DFT results

| Formula | Space group | System | Theory | Remark | Workfunction [eV] |
|---|---|---|---|---|---|
| Hg-Tl compound HgTl | - | (110) film, approx. thickness 11 Å, Zn instead of the outermost Hg | PBEsol+D3(BJ) | - | 3.86 |
| Mo2WGe4Si2(010) surface | Fmm2 | slab thickness = 12.1 Å | HSE | - | 4.66 |
| PdNi4 | C2/m | (100) surface, 7.2 Å film | GGA-PBEsol | - | 4.94 |
| Mg-Y-Au compound Mg3Y2Au4 | - | (10-10) film, thickness t ≈ 8 Å (ordered-cell indices), Cu substitution at the outermost Au sites | HSE | - | 3.31 |
| AuSnAs | C2 | (100) surface, 13.3 Å film | r²SCAN | - | 4.97 |
| MnAl | P4/mmm | (101) surface, 12.8 Å film | HISS | doubtful | 4.64 |
| Nb-Mo compound NbMo5 | C2/m | (010) facet, slab thickness = 4.5 Å | r²SCAN+SOC | - | 4.41 |
| ZrTi2V2N5 | I4/mmm | (110) surface, 8.5 Å film | GGA-PBEsol | - | 2.94 |
| niobium nickel arsenide NbNiAs | - | (100) film, thickness ≈ 9 Å | LDA | - | 4.84 |
| Y6CSe5 | C2/m | (010) surface, 11.9 Å film | GGA-PBEsol | - | 3.00 |
| V-Cr-Zn compound V5Cr4Zn | P4/mmm | (110) facet, slab thickness = 6.2 Å | HISS | - | 4.93 |
| Pt4Ni5 | C2/m | (110) surface, 10.0 Å film | r²SCAN | - | 4.90 |